DFT results

With optB86b-vdW on r2SCAN geometries, we obtain for Ca dissolved in RuTi intermetallic [Pm$\bar{3}$m] (rich limits set by the pure elements or spontaneous vacancies, ignoring other compounds) (remark: the same calculation in r2SCAN missed its lab check; may not be converged with the cell's size; this route is in doubt) a Ru-rich equilibrium activation enthalpy of diffusion via V_Ru, with its most stable site as the zero of energy of 9.77 eV, an equilibrium E$_{a}$ for Ti-vacancy-assisted diffusion from the ground-state site, Ru-rich of 4.54 eV, an equilibrium E$_{a}$ for Ru-vacancy-assisted diffusion from the ground-state site, Ti-rich of 5.19 eV and a Ti-rich equilibrium activation enthalpy of diffusion via V_Ti, with its most stable site as the zero of energy of 6.07 eV. With RPBE on r2SCAN geometries, we obtain for Pd dissolved in Ru$_{2}$Al$_{3}$ intermetallic [I4/mmm] (rich limits set by the pure elements or spontaneous vacancies, ignoring other compounds) (remark: the same calculation in r2SCAN missed its lab check; this route is in doubt) a Ru-rich equilibrium activation enthalpy of diffusion via V_Ru, with its most stable site as the zero of energy of 5.24 eV, an equilibrium E$_{a}$ for Al-vacancy-assisted diffusion from the ground-state site, Ru-rich of 3.26 eV, an equilibrium E$_{a}$ for Ru-vacancy-assisted diffusion from the ground-state site, Al-rich of 3.56 eV and an Al-rich equilibrium activation enthalpy of diffusion via V_Al, with its most stable site as the zero of energy of 7.19 eV.